With PBEsol, we obtain for Al3PtRu2 in #65 (remark: doubtful: the average over energy may be far from the value at the Fermi level itself, and can even change the other way) a density of states within about 0.2 eV of the Fermi energy of 0.283 states/eV per atom.